Calculated properties

With r2SCAN, we obtain for cubic ZnIn2S4 in Fd-3m (at 300 K) a median heat-carrier MFP of 150 nm, a median vg of heat-carrying phonons of 2.8 km s⁻¹ and a median relaxation time τ of the heat carriers of 50 ps. Calculations on holes in PbBrCl in Pnma with r2SCAN+SOC yield a maximum power factor divided by relaxation time at 300 K of 16 ×10¹⁰ W/(m K² s), a maximum power factor divided by relaxation time at 600 K of 25 ×10¹⁰ W/(m K² s) and a maximum power factor divided by relaxation time at 900 K of 26 ×10¹⁰ W/(m K² s). Calculations on Ag4HgGe2S7 in Cc with r2SCAN (remark: without LO-TO splitting) yield a top zone-centre optical mode of 415 cm^-1. Calculations on BiCuP2Se6 in R-3 with r2SCAN+rVV10 yield a cv at 298 K of 0.284 J/(g K). Calculations on manganese(II) selenite in P21/c with r2SCAN+U and HSE06 yield an electronic part of the relative permittivity (εel) of 3.18, a phonon contribution to the static permittivity of 5.35, an index of refraction of 1.78, a Δn of 0.058, a sub-bandgap reflectance of 0.079 and an electronic polarizability αe of 7.53 Å³ per formula unit. Calculations on CsTiP2O7 in P21/c with r2SCAN+U and HSE06 yield an εs of 7.3. Calculations on BaCuTeO6 in P312 with HSE06 yield an electronic part of the relative permittivity (εel) of 5.72, an index of refraction of 2.39, a Δn of 0.728, a sub-bandgap reflectance of 0.168 and an electronic polarizability αe of 19.3 Å³ per formula unit. With r2SCAN+SOC, we obtain for mobile electrons in Zn2GeF6 in P-31m a peak τ-scaled power factor σS²/τ at 900 K under the constraint abs(S) ≥ 100 μV K⁻¹ of 17 ×10¹⁰ W/(m K² s). Calculations on mobile electrons in La2SnO5 in Pnma with HSE06+SOC yield a Seebeck coefficient S at T = 600 K and doping concentration 1e+18 cm⁻³ of -482 uV/K, a Seebeck coefficient S at T = 600 K and doping concentration 1e+19 cm⁻³ of -287 uV/K and a Seebeck coefficient S at T = 600 K and doping concentration 1e+20 cm⁻³ of -115 uV/K. Calculations on CuMn(PO4)2 in P21/m with r2SCAN+U yield a Cu phonon band center of 256 cm^-1, a Mn phonon band center of 252 cm^-1, a P phonon band center of 608 cm^-1 and an O phonon band center of 510 cm^-1. Calculations on strontium silicofluoride in R-3m with r2SCAN (remark: has imaginary modes; without LO-TO splitting) yield a top zone-centre optical mode of 727 cm^-1. With r2SCAN, we obtain for potassium tetracyanidocuprate(I) in R3c an average on-site force constant of K of 32 N/m, an average on-site force constant of Cu of 166 N/m, an average on-site force constant of C of 646 N/m and an average on-site force constant of N of 591 N/m. Calculations on wurtzite aluminium nitride with r2SCAN yield an average on-site force constant of Al of 352 N/m and an average on-site force constant of N of 349 N/m. Calculations on Sn3PS4F3 in R3 with r2SCAN (remark: signs depend on the cell's orientation) yield a r51^ion of -5.74 pm/V, a r13^ion of -2.48 pm/V, a r11^ion of 2.21 pm/V, a r22^ion of -2.44 pm/V, a r33^ion of -2.54 pm/V and a r41^ion of 0.82 pm/V. Calculations on Ca4EuO(BO3)3 in Cm with r2SCAN and HSE06 (remark: signs depend on the cell's orientation) yield a d11 of 1.8 pC/N, a d12 of 3.3 pC/N, a d13 of -3.2 pC/N, a d15 of 6.4 pC/N, a d24 of 9.2 pC/N and a d26 of 15.9 pC/N. With r2SCAN+rVV10, we obtain for TlFeSe2 in C2/m an average on-site force constant of Tl of 20 N/m, an average on-site force constant of Fe of 178 N/m and an average on-site force constant of Se of 104 N/m. With r2SCAN+U, we obtain for CaLaCrVO6 in Pc a calculated Eg^dir of 1.26 eV. Calculations on Rb2HgO2 in I4/mmm with r2SCAN yield a cv at 298 K of 0.280 J/(g K). Calculations on electrons in Ba2ZnSi2O7 in C2/c with r2SCAN+SOC yield a Seebeck coefficient S at T = 300 K and doping concentration 1e+18 cm⁻³ of -385 uV/K, a Seebeck coefficient S at T = 300 K and doping concentration 1e+19 cm⁻³ of -196 uV/K and a Seebeck coefficient S at T = 300 K and doping concentration 1e+20 cm⁻³ of -60 uV/K. Calculations on Pb2CdI6 in P-31m with r2SCAN+rVV10 yield a largest phonon frequency in the Brillouin zone of 134 cm^-1, a zone-center wavenumber νLO of the highest longitudinal mode of 133 cm^-1, a ⟨ωph⟩ of 69 cm^-1, a Debye temperature θD from the average phonon frequency of 133 K, a widest gap in the phonon density of states of 0 cm^-1 and a ZPE of 12.9 meV atom⁻¹. Calculations on mobile electrons in rhombohedral barium bismuth oxide with HSE06+SOC yield a Seebeck coefficient S at T = 900 K and doping concentration 1e+18 cm⁻³ of -194 uV/K, a Seebeck coefficient S at T = 900 K and doping concentration 1e+19 cm⁻³ of -332 uV/K, a Seebeck coefficient S at T = 900 K and doping concentration 1e+20 cm⁻³ of -187 uV/K and a Seebeck coefficient S at T = 900 K and doping concentration 1e+21 cm⁻³ of -64 uV/K. With r2SCAN+U, we obtain for CaMnGe2O6 in C2/c a minimum germanium–oxygen bond distance d_min of 1.71 angstrom, a minimum manganese–oxygen bond distance d_min of 2.12 angstrom and a minimum calcium–oxygen bond distance d_min of 2.34 angstrom. With r2SCAN+U, we obtain for Zn2VO4 in Imma a Zn root mean square displacement (1D RMSD) at 298 K of 0.081 angstrom, a V root mean square displacement (1D RMSD) at 298 K of 0.069 angstrom and an O root mean square displacement (1D RMSD) at 298 K of 0.075 angstrom. Calculations on Ni2FeTaO6 in R3 with r2SCAN+U yield a cv at 298 K of 0.426 J/(g K).